First-principles data

C in P63/mmc, graphitic structure, in tension along [2-1-10], other stresses relaxed | r²SCAN+rVV10 | true stress in tension at 25% strain: 120.5 GPa | true stress in tension at 27.5% strain: 121.1 GPa | true stress in tension at 30% strain: 121.2 GPa | true stress in tension at 32.5% strain: 120.7 GPa | true stress in tension at 35% strain: 119.4 GPa | true stress in tension at 37.5% strain: 118.1 GPa
Ta in Im-3m, in tension along [211], other stresses relaxed | RPBE | true stress in tension at 1% strain: 1.67 GPa | true stress in tension at 2.5% strain: 4.18 GPa | true stress in tension at 5% strain: 8.03 GPa | true stress in tension at 7.5% strain: 10.8 GPa | true stress in tension at 10% strain: 12.0 GPa | true stress in tension at 12.5% strain: 13.0 GPa
Si in Fd-3m, ordered alloy with Ge on 1 of 16 Si sites, neutral Si15Ge cell of symmetry F-43m, in tension along [111], other stresses relaxed | DFT-PBEsol | true stress in tension at 15% strain: 19.2 GPa | true stress in tension at 17.5% strain: 19.8 GPa | true stress in tension at 20% strain: 19.8 GPa | true stress in tension at 22.5% strain: 19.3 GPa
GaN in P63mc, ordered alloy with Be on 1 of 8 Ga sites, wurtzite structure, neutral Ga7BeN8 cell of symmetry P3m1, in tension along [0001], other stresses relaxed | DFT-r2SCAN | true stress in tension at 9.7% strain: 25.5 GPa | true stress in tension at 10% strain: 23.1 GPa | true stress in tension at 12.5% strain: 26.3 GPa
BaTiO3 in P4mm, tetragonal perovskite structure, in tension along [110], other stresses relaxed | RPBE (remark: in r2SCAN the structure is unstable, or nearly so, even before it's strained) | true stress in tension at 30% strain: 37.8 GPa | true stress in tension at 32.5% strain: 39.1 GPa | true stress in tension at 35% strain: 40.1 GPa | true stress in tension at 37.5% strain: 40.8 GPa | true stress in tension at 40% strain: 41.4 GPa | true stress in tension at 42.5% strain: 41.7 GPa
InP in F-43m, in uniaxial strain normal to (110), lateral lattice held | DFT-r2SCAN | true stress in tension at 18% strain: 12.8 GPa | true stress in tension at 21% strain: 13.4 GPa | true stress in tension at 24% strain: 13.6 GPa | true stress in tension at 27% strain: 13.5 GPa | true stress in tension at 30% strain: 13.2 GPa
GaAs in F-43m, in tension along [110], other stresses relaxed | DFT-PBEsol | true stress in tension at 1% strain: 1.12 GPa | true stress in tension at 2.5% strain: 2.61 GPa | true stress in tension at 5% strain: 4.89 GPa | true stress in tension at 7.5% strain: 6.82 GPa | true stress in tension at 10% strain: 8.44 GPa | true stress in tension at 12.5% strain: 9.75 GPa
Ir in Fm-3m, in tension along [211], other stresses relaxed | DFT-r2SCAN (remark: past the first instability in r2SCAN) | true stress in tension at 7.5% strain: 33.5 GPa | true stress in tension at 10% strain: 39.4 GPa | true stress in tension at 12.5% strain: 42.0 GPa | true stress in tension at 15% strain: 41.4 GPa | true stress in tension at 17.5% strain: 38.8 GPa
Cu in Fm-3m, under a constant hydrostatic pressure of 4 GPa, in tension along [100], other stresses relaxed, stress and strain counted from the hydrostatic state | DFT-PBEsol (remark: past the first instability in r2SCAN) | true stress in tension at 25% strain: 28.6 GPa | true stress in tension at 27.5% strain: 30.2 GPa | true stress in tension at 30% strain: 31.5 GPa | true stress in tension at 32.5% strain: 32.5 GPa | true stress in tension at 35% strain: 33.1 GPa | true stress in tension at 37.5% strain: 33.4 GPa
AlN in P63mc, ordered alloy with Mg on 1 of 8 Al sites, wurtzite structure, neutral Al7MgN8 cell of symmetry P3m1, in tension along [0001], other stresses relaxed | DFT-PBEsol | true stress in tension at 1% strain: 2.24 GPa | true stress in tension at 2.5% strain: 6.11 GPa | true stress in tension at 5% strain: 13.2 GPa | true stress in tension at 7.5% strain: 20.5 GPa | true stress in tension at 10% strain: 27.4 GPa | true stress in tension at 12.5% strain: 33.2 GPa
SiO2 in P3121, α-quartz structure, in tension along [10-11], other stresses relaxed | DFT-r2SCAN (remark: the indices depend on the axes' setting, which may be turned 180° about c from the usual one) | true stress in tension at 12.5% strain: 15.6 GPa | true stress in tension at 15% strain: 21.1 GPa | true stress in tension at 17.5% strain: 26.6 GPa | true stress in tension at 20% strain: 32.0 GPa | true stress in tension at 22.5% strain: 37.2 GPa | true stress in tension at 25% strain: 41.9 GPa
ZnO in P63mc, wurtzite structure, in tension along [0001], other stresses relaxed | DFT-r2SCAN | true stress in tension at 15% strain: 27.0 GPa | true stress in tension at 16.6% strain: 28.0 GPa | true stress in tension at 17.5% strain: 27.6 GPa | true stress in tension at 18.1% strain: 27.1 GPa | true stress in tension at 18.8% strain: 23.7 GPa | true stress in tension at 20% strain: 5.53 GPa
W in Im-3m, in tension along [221], other stresses relaxed | DFT-PBEsol | true stress in tension at 30% strain: 40.5 GPa
Rh in Fm-3m, under a constant hydrostatic pressure of 8 GPa, in tension along [111], other stresses relaxed, stress and strain counted from the hydrostatic state | DFT-r2SCAN (remark: run without spin, though a magnetic state lies lower at the highest stress; past the first instability in r2SCAN) | true stress in tension at 10% strain: 36.6 GPa | true stress in tension at 12.5% strain: 40.8 GPa | true stress in tension at 15% strain: 43.7 GPa | true stress in tension at 17.5% strain: 45.5 GPa | true stress in tension at 20% strain: 46.5 GPa | true stress in tension at 22.5% strain: 46.8 GPa
NiSi in Pnma, MnP-type structure, axes b < a < c, in tension along [100], other stresses relaxed | DFT-r2SCAN (remark: not well converged with the k-mesh, so an early peak may not be real; past the peak, where the crystal may have given way) | true stress in tension at 4.4% strain: 4.81 GPa
TiSi2 in Fddd, C54 structure, axes b < a < c, in tension along [100], other stresses relaxed | DFT-r2SCAN | true stress in tension at 1% strain: 3.13 GPa | true stress in tension at 2.5% strain: 7.36 GPa | true stress in tension at 5% strain: 13.1 GPa | true stress in tension at 7.5% strain: 17.3 GPa | true stress in tension at 8.8% strain: 19.0 GPa | true stress in tension at 10% strain: 20.3 GPa
NiAl in Pm-3m, in uniaxial strain normal to (111), lateral lattice held | DFT-r2SCAN (remark: past the first instability in r2SCAN) | true stress in tension at 33% strain: 29.3 GPa | true stress in tension at 36% strain: 28.9 GPa
Mo in Im-3m, in tension along [221], other stresses relaxed | DFT-PBEsol | true stress in tension at 15% strain: 27.3 GPa | true stress in tension at 17.5% strain: 30.0 GPa | true stress in tension at 20% strain: 32.3 GPa
CoSi2 in Fm-3m, fluorite-type structure, under a constant hydrostatic tension of 2 GPa, in tension along [100], other stresses relaxed, stress and strain counted from the hydrostatic state | DFT-r2SCAN (remark: run without spin, though a magnetic state lies lower at the highest stress; past the first instability in r2SCAN) | true stress in tension at 45% strain: 38.7 GPa | true stress in tension at 47.5% strain: 39.4 GPa | true stress in tension at 50% strain: 40.0 GPa | true stress in tension at 52.5% strain: 40.3 GPa | true stress in tension at 55% strain: 40.5 GPa | true stress in tension at 57.5% strain: 40.5 GPa
TiN in Fm-3m, under a constant hydrostatic tension of 2 GPa, in tension along [100], other stresses relaxed, stress and strain counted from the hydrostatic state | DFT-r2SCAN (remark: past the first instability in r2SCAN) | true stress in tension at 10% strain: 30.7 GPa | true stress in tension at 12.5% strain: 32.4 GPa | true stress in tension at 15% strain: 32.5 GPa | true stress in tension at 17.5% strain: 31.6 GPa
Si3N4 in P63/m, β-Si3N4-type structure, in tension along [2-1-13], other stresses relaxed | DFT-r2SCAN | true stress in tension at 15% strain: 42.2 GPa | true stress in tension at 17.5% strain: 46.9 GPa | true stress in tension at 19.2% strain: 49.0 GPa | true stress in tension at 20% strain: 48.7 GPa
RuAl in Pm-3m, in uniaxial strain normal to (110), lateral lattice held | DFT-r2SCAN (remark: run without spin, though a magnetic state lies lower at the highest stress) | true stress in tension at 1.2% strain: 4.46 GPa | true stress in tension at 3% strain: 10.4 GPa | true stress in tension at 6% strain: 18.7 GPa | true stress in tension at 9% strain: 25.2 GPa | true stress in tension at 12% strain: 30.2 GPa | true stress in tension at 15% strain: 33.9 GPa
PtAl2 in Fm-3m, fluorite-type structure, in tension along [110], other stresses relaxed | DFT-r2SCAN (remark: past the peak, where the crystal may have given way; past the first instability in r2SCAN) | true stress in tension at 22.5% strain: 19.9 GPa
Ru in P63/mmc, in uniaxial strain normal to (11-20), lateral lattice held | DFT-PBEsol (remark: past the first instability in r2SCAN) | true stress in tension at 12% strain: 42.4 GPa | true stress in tension at 15% strain: 45.6 GPa | true stress in tension at 18% strain: 46.8 GPa | true stress in tension at 21% strain: 46.6 GPa | true stress in tension at 24% strain: 45.2 GPa
InAs in F-43m, in tension along [111], other stresses relaxed | DFT-r2SCAN | true stress in tension at 1% strain: 0.94 GPa | true stress in tension at 2.5% strain: 2.33 GPa | true stress in tension at 5% strain: 4.55 GPa | true stress in tension at 7.5% strain: 6.56 GPa | true stress in tension at 10% strain: 8.28 GPa | true stress in tension at 12.5% strain: 9.59 GPa
LiTaO3 in R3c, LiNbO3-type structure, in tension along [10-10], other stresses relaxed | DFT-PBEsol | true stress in tension at 1% strain: 1.99 GPa | true stress in tension at 2.5% strain: 4.82 GPa | true stress in tension at 5% strain: 8.90 GPa | true stress in tension at 7.5% strain: 11.9 GPa | true stress in tension at 8.8% strain: 12.8 GPa | true stress in tension at 9.3% strain: 12.9 GPa
Al in Fm-3m, in uniaxial strain normal to (100), lateral lattice held | RPBE (remark: past the first instability in r2SCAN) | true stress in tension at 42% strain: 11.3 GPa
TaN in P-6m2, WC-type structure, under a constant hydrostatic tension of 2 GPa, in tension along [2-1-10], other stresses relaxed, stress and strain counted from the hydrostatic state | DFT-r2SCAN | true stress in tension at 15% strain: 56.9 GPa | true stress in tension at 17.5% strain: 61.1 GPa | true stress in tension at 20% strain: 64.0 GPa | true stress in tension at 22.5% strain: 65.7 GPa | true stress in tension at 25% strain: 66.1 GPa | true stress in tension at 27.5% strain: 65.9 GPa
Nb in Im-3m, in tension along [100], other stresses relaxed | DFT-r2SCAN (remark: past the first instability in r2SCAN) | true stress in tension at 20% strain: 16.9 GPa
Al2O3 in R-3c, corundum-type structure, in uniaxial strain normal to (10-10), lateral lattice held | RPBE | true stress in tension at 1.2% strain: 4.92 GPa | true stress in tension at 3% strain: 11.6 GPa | true stress in tension at 6% strain: 20.8 GPa | true stress in tension at 9% strain: 27.2 GPa | true stress in tension at 12% strain: 30.0 GPa | true stress in tension at 13.5% strain: 29.7 GPa
Al3Sc in Pm-3m, L12 structure, in tension along [100], other stresses relaxed | DFT-r2SCAN | true stress in tension at 1% strain: 1.91 GPa | true stress in tension at 2.5% strain: 4.61 GPa | true stress in tension at 5% strain: 8.56 GPa | true stress in tension at 7.5% strain: 11.7 GPa | true stress in tension at 10% strain: 14.0 GPa | true stress in tension at 12.5% strain: 15.1 GPa
Fe in Im-3m, in tension along [111], other stresses relaxed | RPBE (remark: functionals differ widely for this metal; past the first instability in PBEsol) | true stress in tension at 25% strain: 24.3 GPa | true stress in tension at 27.5% strain: 24.6 GPa | true stress in tension at 30% strain: 24.6 GPa | true stress in tension at 32.5% strain: 24.4 GPa | true stress in tension at 35% strain: 24.1 GPa | true stress in tension at 37.5% strain: 23.6 GPa